We ran PBEsol on HSE06 geometries on C on O's site next to Y on Zr's site in monoclinic ZrO2 in P21/c (charge +2, spin 1/2, on the O site with 3 Zr at a mean 2.09 Å, about C1 symmetry, nucleus: Zr with 7 O at 2.10 to 2.23 Å, 2.93 Å from the atom with the most spin) (remark: the isotropic part lacks core polarization) and found that its ⁹¹Zr dipolar hyperfine term T (A∥ = a_iso + 2T) is -2.60 MHz.